First-principles data

Sr2MgSe3 (P-3m1); MS2; electron effective mass: 0.41 m_e
pyrite-type PbO2, +1% biaxial (001) strain at constant perpendicular cell length; HSEsol; calculated E_gap: 0.0 eV [experiment: unstrained PbO2 (β, P42/mnm): optical gap = 1.7 eV]